Computed values

compound	system	theory	remark	core-level Al 2p3/2 binding-energy shift (relative to Al bonded to 3 N in gaseous Al(NMe2)3) [eV]
Al$_2$O$_3$(0001) (α phase, clean surface)	Al atom (bonded to 3 N, and to 3 O of the surface) of intact adsorbed Al(NMe2)3, coverage 0.73 per nm²	HSE06 ΔSCF on r²SCAN+rVV10 geometries	not checked against measurements; partly dissociated, with a bond stretched by over 18%	1.09